First-principles data

According to Boltzmann equation in r²SCAN+rVV10, Ge3SiS8 in P-4m2 (temperature: 300) has a mean lattice thermal conductivity in r2SCAN with dispersion forces at 300 K of 25.6 W/(m K), a lattice thermal conductivity in its worst direction at 300 K by the Boltzmann equation in r2SCAN of 0.77 W/(m K), a ratio of the best direction's lattice thermal conductivity to the worst's at 300 K by the Boltzmann equation in r2SCAN of 49.05, a mean width of the phonons, as a share of their frequency, at 300 K by the Boltzmann equation in r2SCAN of 0.70 % and a share of the lattice thermal conductivity that is tunnelling between modes at 300 K by the Boltzmann equation in r2SCAN of 1.00 %.